## Mn3Fe4Co in C2/m
MEAM (force field) results
frequency of the lowest Γ-point optical mode (negative values denote imaginary frequencies): 21.44 cm^-1